First-principles data

r2SCAN+rVV10 gives RbYCuCl5 in C2/c, No. 15 a ΔH_f of -2.1 eV/atom. r2SCAN predicts that LaPd2In2 in I4/mmm, No. 139 has a ΔH_f of -0.7 eV/atom. r2SCAN+rVV10 gives Sr3Ce2UAs6 in C2/m, No. 12 a ΔH_f of -1.5 eV/atom. r2SCAN gives Y2Ni3PtGe4 in P-4m2, No. 115 a ΔH_f of -0.8 eV/atom. r2SCAN gives YMg4Pt15 in P4/mmm, No. 123 a ΔH_f of -0.7 eV/atom. r2SCAN gives Y2Pt6B in Fm-3m, No. 225 a ΔH_f of -1.0 eV/atom. r2SCAN+rVV10 gives Ba2Ag3AuSb4 in P-4m2, No. 115 a ΔH_f of -0.6 eV/atom. r2SCAN gives Zr4AuZn in P4/mmm, No. 123 a ΔH_f of -0.3 eV/atom. r2SCAN+rVV10 gives CsTbGeBr6 in P312, No. 149 a ΔH_f of -1.6 eV/atom. r2SCAN gives CmWN3 in Ama2, No. 40 a ΔH_f of -1.1 eV/atom. r2SCAN+rVV10 gives C19H14O4 in P-1, No. 2 a ΔH_f of -0.1 eV/atom. r2SCAN+rVV10 gives La2AsN in P2/c, No. 13 a ΔH_f of -1.6 eV/atom. r2SCAN+U+rVV10 gives Na2TlTiBr6 in P1, No. 1 a ΔH_f of -1.4 eV/atom. r2SCAN predicts that Ca3Be2(HPO4)2(PO4)2·4H2O in P-1, No. 2 has a ΔH_f of -2.2 eV/atom. r2SCAN+U predicts that FrNiInF6 in Imma, No. 74 has a ΔH_f of -2.7 eV/atom. r2SCAN gives Na2CoCuH6 in P-3m1, No. 164 a ΔH_f of -0.2 eV/atom. r2SCAN predicts that Rb3Cu8S6 in C2/m, No. 12 has a ΔH_f of -0.6 eV/atom. r2SCAN gives ScTiCu4GaAl in P4/mmm a ΔH_f of -0.4 eV/atom. r2SCAN predicts that La2Ni3PdGa4 in P-4m2 has a ΔH_f of -0.6 eV/atom. r2SCAN+rVV10 gives AgHgBr3 in Cmc21 a ΔH_f of -0.5 eV/atom. r2SCAN gives LiPoO2Br in P21/m, No. 11 a ΔH_f of -1.4 eV/atom. r2SCAN gives La4W3N10 in I4/mmm, No. 139 a ΔH_f of -1.2 eV/atom. r2SCAN+rVV10 predicts that CsAgPuTe3 in Cmcm, No. 63 has a ΔH_f of -1.0 eV/atom. r2SCAN+rVV10 predicts that K3Ce2USe6 in C2/m, No. 12 has a ΔH_f of -1.9 eV/atom.